Si3 Sn2 [No. 44], at 4.5 GPa by PBEsol → volume 23.8 A^3/atom
AgAuSn2 [P4/mmm], on the lattice of AgInSn2 by HSE06 → calculated Eg 0.00 eV
Hg4 S1 Se1 Te2 [No. 121], uniaxial strain ε = +2.4% along [110] by PBEsol0+SOC → strain energy per atom 2.793 meV/atom, axial stress under uniaxial loading (tensile positive) 1.204 GPa
O1 S1 Ti1 [No. 18] by r2SCAN+rVV10 → volume 13.9 A^3/atom
Ba2 Bi1 Cs2 Sb1 [No. 115] by GAM → heat of formation -0.36 eV/atom
Ca4 Cl1 I1 N2 [No. 187], at 4 GPa by HSE06 → frequency of the lowest Γ-point optical mode (negative values denote imaginary frequencies) 71.54 cm⁻¹
Nb2TaMo2 [I4/mmm] by LAK → N(E) within ~0.2 eV of EF 0.832 states/eV per atom
Ge1 Sn9 [No. 160] by r2SCAN → N(E) within ~0.2 eV of EF 0.048 states/eV per atom